DFT results

According to r²SCAN on r²SCAN+rVV10 geometries, an F atom (bonded to C; F-C 1.32 Å; one of 2 alike) of intact adsorbed hexafluoroacetylacetone (enol) on clean m-HfO₂(001) (surface concentration Γ = 0.95 nm⁻²) (remark: the surface is metastable, as it has a lower form; at best metastable, as a reacted form is lower; a bond of the surface opens) has a Bader charge of F (ground state) of -0.66 e, a Bader charge of F (with the core hole, counting its charge) of 0.08 e and an adsorbate's gain of Bader electrons with the core hole (which overstates the charge transfer) of 0.19.